With PBEsol+DMFT, we obtain for the (001) surface plane of Rh-Ni compound RhNi4 (space group #139) (8.7 Å slab) a largest screened d-shell local moment in the paramagnetic phase of 0.809 Bohr magnetons, a largest instantaneous d-shell magnetic moment of 1.264 Bohr magnetons and a m*/m_band of 5.898.
Calculations on a Co-on-Cr substitution (site 2 of 3) in Cr2Se3 (chromium(III) selenide) (space group #163) (1-in-16 replacement) with PBEsol+DMFT yield a largest screened d-shell local moment in the paramagnetic phase of 3.274 Bohr magnetons and a largest instantaneous d-shell magnetic moment of 3.501 Bohr magnetons.
With PBEsol+DMFT, we obtain for a Mn-on-Cu substitution (site 1 of 2) in Zr-Cu-Ga compound ZrCu6Ga6 (space group #71) (x_Mn = 16.7%) a largest screened d-shell local moment in the paramagnetic phase of 2.941 Bohr magnetons and a largest instantaneous d-shell magnetic moment of 3.225 Bohr magnetons.
Calculations on a neutral Rh-on-Mn antisite in NbMnRh6 (space group P4/mmm) (32-atom cell) with PBEsol+DMFT yield a largest screened d-shell local moment in the paramagnetic phase of 3.785 Bohr magnetons and a largest instantaneous d-shell magnetic moment of 3.924 Bohr magnetons.
With PBEsol+DMFT, we obtain for TmFe2Si2 (thulium iron silicide) (space group #139) a largest screened d-shell local moment in the paramagnetic phase of 0.442 Bohr magnetons, a largest instantaneous d-shell magnetic moment of 1.735 Bohr magnetons and a m*/m_band of 1.494.
With PBEsol+DMFT, we obtain for an Os-on-Fe substitution in V-Fe-Ir-Pt compound VFeIrPt (space group #47) (1-in-8 replacement) a largest screened d-shell local moment in the paramagnetic phase of 1.398 Bohr magnetons and a largest instantaneous d-shell magnetic moment of 2.227 Bohr magnetons.
Calculations on MnTiVS4 (space group Cm) with PBEsol+DMFT yield a largest screened d-shell local moment in the paramagnetic phase of 1.876 Bohr magnetons and a largest instantaneous d-shell magnetic moment of 2.399 Bohr magnetons.
With PBEsol+DMFT, we obtain for the neutral Fe vacancy in FeNiAs (iron nickel arsenide) (space group #157) (supercell of 27 atoms) (remark: not the ground state) a largest screened d-shell local moment in the paramagnetic phase of 2.042 Bohr magnetons and a largest instantaneous d-shell magnetic moment of 2.478 Bohr magnetons.
With PBEsol+DMFT, we obtain for Zr2TiVS8 (space group P2/m) (remark: doubtful: differences from other cells or methods may come from unequal k-meshes, smearings or other settings) a largest screened d-shell local moment in the paramagnetic phase of 1.059 Bohr magnetons and a largest instantaneous d-shell magnetic moment of 1.925 Bohr magnetons.
Calculations on MnAl3 (space group P42/mnm) with PBEsol+DMFT yield a largest screened d-shell local moment in the paramagnetic phase of 0.791 Bohr magnetons, a largest instantaneous d-shell magnetic moment of 1.998 Bohr magnetons and a m*/m_band of 1.844.
Calculations on a 2D sheet of CoSI (space group #12) (1 ML) with PBEsol+DMFT yield a largest screened d-shell local moment in the paramagnetic phase of 0.019 Bohr magnetons and a largest instantaneous d-shell magnetic moment of 1.321 Bohr magnetons.
With PBEsol+DMFT, we obtain for the V-Mn-Co compound VMn2Co (space group #225) a largest screened d-shell local moment in the paramagnetic phase of 1.997 Bohr magnetons, a largest instantaneous d-shell magnetic moment of 2.742 Bohr magnetons and a m*/m_band of 3.620.
With PBEsol+DMFT, we obtain for the Mg-Sc-Rh-Ag compound Mg7ScRh2Ag6 (space group #107) a largest screened d-shell local moment in the paramagnetic phase of 0.044 Bohr magnetons, a largest instantaneous d-shell magnetic moment of 1.041 Bohr magnetons and a m*/m_band of 1.016.
With PBEsol+DMFT, we obtain for Sn2V2S5Se3 (space group #6) a largest screened d-shell local moment in the paramagnetic phase of 1.011 Bohr magnetons and a largest instantaneous d-shell magnetic moment of 1.968 Bohr magnetons.
Calculations on a Sn-on-Sb substitution in MnBa3Sb2O9 (space group #164) (1-in-4 replacement) with PBEsol+DMFT yield a largest screened d-shell local moment in the paramagnetic phase of 4.751 Bohr magnetons and a largest instantaneous d-shell magnetic moment of 4.777 Bohr magnetons.
Calculations on Co6Ga4Sn3Ge (space group C2) with PBEsol+DMFT yield a largest screened d-shell local moment in the paramagnetic phase of 0.289 Bohr magnetons, a largest instantaneous d-shell magnetic moment of 1.379 Bohr magnetons and a m*/m_band of 1.504.